Simulation summary

Crystal & Space group & System & Functional & Remark & Result \\
\hline
the reaction SiHN(CH3)2* → N(CH3)2* + SiH* on Si/Ti-terminated Ti5Si3(0001) & - & - & harmonic transition-state theory on r2SCAN+rVV10//rev-vdW-DF2 & the same calculation in rev-vdW-DF2 missed its lab check on barriers; run without spin, with rev-vdW-DF2's change with spin added; the program warned about an electronic state & log10(k$_{f}$/s⁻¹) at 200 °C 2.1; log10(k$_{f}$/s⁻¹) at 300 °C 4.2; log10(k$_{f}$/s⁻¹) at 400 °C 5.6; common logarithm of the rate constant of the back reaction in s⁻¹ per site, at 300 °C and unit coverages 3.1 \\
Si-Si cleavage by F⁻(aq) in SiGe modeled as the SiF$_{3}$-Si(SiH$_{3}$)(GeH$_{3}$)$_{2}$ cluster & - & 3 additional explicit H₂O, etchant at 1 mol L⁻¹, associative reaction path & ωB97M-V/C-PCM//B3LYP-D4 & this method missed its lab check; no saddle was found, so a constrained structure stands in for it & relative Gibbs energy of TS1 (Si-F formation, 25 °C, separated reactants taken as zero) 33.9 kJ mol⁻¹ \\
4H-carborundum & P6$_{3}$mc, no. 186 & silicon-on-carbon antisite defect adjacent to silicon-site vanadium, 4H polytype, charge 0, spin 1/2, on the quasi-cubic site of C and the quasi-cubic site of Si, about C1 symmetry, nucleus: Si with 4 C at 1.86 to 1.94 Å, 2.68 Å from the atom with the most spin & DD-PBE0 on HSE06 geometries & - & site spin magnetisation (Voronoi-cell integration) 0.015 electrons \\
bixbyite In2O3 & Ia-3 & F on O's site next to Zn on In's site, charge +1, spin 1/2, on the In site with 6 O at a mean 2.19 Å, about C1 symmetry, nucleus: Zn with 5 O at 2.04 to 2.12 Å, part of the defect, 2.06 Å from the atom with the most spin & PBEsol on HSE06 geometries & the isotropic part lacks core polarization & isotropic hyperfine coupling constant of ⁶⁷Zn -36.7 MHz; ⁶⁷Zn dipolar hyperfine coupling T (A∥ = a$_{iso}$ + 2T) -8.32 MHz \\
the reaction Ir(CH2CHCH2)3* → Ir(CH2CHCH2)2* + CH2CHCH2* on Ir(211) precovered with 7.7 CO per nm² & - & 1.82 nm² cell & harmonic transition-state theory on rev-vdW-DF2 & this method missed its lab check on clean surfaces' barriers; may be too fast, as any rise to the separated fragments isn't counted & log10(k$_{f}$/s⁻¹) at 200 °C 8.8; log10(k$_{f}$/s⁻¹) at 300 °C 9.4; log10(k$_{f}$/s⁻¹) at 400 °C 9.8 \\
α-tin(II) oxide & - & potassium interstitial defect (K$_{i}$) & DD-RSH-CAM + a hydrogenic model with r2SCAN's band mass & an unsure finite-size correction; a lower state may be missing; the host's gap may be too wide; this method missed its lab check & trap level E$_{t}$ − E$_{v}$ (+/0) 0.55 eV \\
wurtzite aluminium nitride & P6$_{3}$mc, no. 186 & carbon–carbon complex (C$_{N}$–C$_{N}$), charge +1, spin 1/2, about Cs symmetry, nucleus: N with 4 Al at 1.88 to 1.90 Å, 3.23 Å from the atom with the most spin, mean of 2 alike & DFT-HSE06 & this charge is never the stable one & nitrogen-14 hyperfine interaction tensor eigenvalue closest to zero 2.77 MHz; ¹⁴N HFC principal value A$_{ii}$ (second largest in magnitude) 2.79 MHz; largest-magnitude principal component of the nitrogen-14 hyperfine interaction 6.21 MHz; core-polarization contribution to the ¹⁴N isotropic hyperfine coupling constant -1.02 MHz \\
monoclinic hafnium(IV) oxide & - & calcium–nitrogen complex (Ca$_{Hf}$–N$_{O}$), charge +3, at a 3-fold site of O, C1 symmetry, local vibrational mode: the 2nd highest of 2 & RPBE at r2SCAN's lattice & its lab check passed, but had no case like this; the structure may be metastable in r2SCAN; may lie within the host's longitudinal optical band & harmonic vibrational frequency (96-site supercell, single k-point) 835 cm-1 \\
cubic Y2O3 & Ia-3 & vacancy of Y next to interstitial H, charge -2, C1 symmetry & RPBE at r2SCAN's lattice & - & H-O bond distance at the defect site 0.982 Å; d(H···O) from the defect H to the closest acceptor it faces 2.167 Å \\
bond-switching model of amorphous SiO$_{2}$ at normal density & - & reaction Si-O + H2 → Si-H + H-O of one molecule with one Si-O bond, single 1.62 Å bond picked for low TS energy, attacked Si 4-fold coordinated by O, leaving O 2-fold coordinated by Si, bond angle at that O 122° & PBE0-D3(BJ) on r2SCAN+rVV10 geometries & the glass is a bond-switching model; the attacked bond doesn't fully break & theoretical zone-center band gap of the transition-state supercell 7.80 eV; theoretical E$_{g}$(Γ) of the product cell 7.48 eV \\
slab model of the monoclinic ZrO$_{2}$ ($\bar{1}$11) surface (P21/c, free-standing, 6 cation layers) & - & 2 H$_{2}$O adsorbed on each face and 2 La for Zr with 1 V_O, all per 44 Å² cell, dopants in the subsurface (second) cation layer & r2SCAN+rVV10 & not checked against measurements; sensitive to the arrangement of H; the k-mesh can miss a band edge & ionization energy of the surface near the dopants 6.14 eV; IE (face away from the dopants) 6.55 eV; EA (surface nearest the dopants) 2.00 eV; electron affinity χ on the far side of the film 2.41 eV; theoretical bandgap energy (counting any surface states) 4.1 eV \\
amorphous In-Ga-Zn-O (In:Ga:Zn = 3:1:1) & - & In atom (bonded to 5 O; 3.32 Å from the defect) at interstitial H (charge +1; as a hydroxyl; nearest metals In at 2.6 Å, Ga at 2.7 Å, In at 2.7 Å, In at 2.9 Å and In at 3.0 Å) & DFT-r2SCAN & not checked against measurements; a learned potential made the glass; without the cell's charged background, about 0.2 eV higher per unit of positive charge; with the core hole its sign may differ & In 1s binding energy shift in the initial-state approximation, relative to the In mean in the pristine film 0.46 eV; initial-state indium 1s core-electron binding energy minus that of the same atom without the defect 0.29 eV \\
TiTaN$_{2}$ & I4$_{1}$/amd, no. 141 & chromium diffusing interstitially, ordered phase of the alloy & RPBE on r2SCAN geometries & not checked against measurements & diffusion barrier along [100] 0.70 eV; migration energy for three-dimensional diffusion 0.81 eV; solution energy at the highest saddle point, relative to bulk Cr 6.69 eV \\
β-gallium sesquioxide & C2/m, no. 12 & gallium-site palladium (Pd$_{Ga}$), direction-averaged, octahedral Ga position, defect charge +1, carrier scattering of phonons omitted & HSE06 (partly with r2SCAN force constants) + T-matrix and Boltzmann transport & the same calculation in r2SCAN missed its lab check on dopants that give free carriers; the defect's scattering is probably a little low & κ$_{lat}$(300 K) at a defect concentration of 1×10¹⁷ cm⁻³ 16.2 W m-1 K-1; lattice component of the thermal conductivity at 300 K with 1 × 10¹⁸ defects per cm³ 16.2 W m-1 K-1; phonon thermal conductivity at 300 K and a defect density of 1 × 10¹⁹ cm⁻³ 16.2 W m-1 K-1; κ$_{latt}$(300 K) at a defect concentration of 1×10²⁰ cm⁻³ 15.5 W m-1 K-1; 300 K lattice thermal conductivity at a defect density of 1E21 cm-3 11.7 W m-1 K-1 \\
pristine CoSi$_{2}$(111) terminated by a complete Si–Co–Si triple layer & - & Ti atom (in Br3Ti; bonded to 3 Br, and to 4 Si and 3 Co of the surface) of reacted TiBr4 (split into Br3Ti (on Co and Si) and Br (on Co and Si)), adsorption density 0.91 nm⁻² & r2SCAN ΔSCF on r2SCAN+rVV10 geometries & its lab check passed, but had no case like this; its calibration, in a metal, may not carry over; other products may be lower; less sure for a transition metal in a compound & Ti 2p3/2 BE (vs. E$_{F}$, one-point calibration to experiment) 454.71 eV \\
titanium carbosilicide (Ti$_{3}$SiC$_{2}$) & P6$_{3}$/mmc, no. 194 & silicon-site germanium (Ge$_{Si}$) & PBEsol on r2SCAN geometries & not checked against measurements & dissolution energy of Ge with elemental bulk Ge and Si as reference states -0.08 eV \\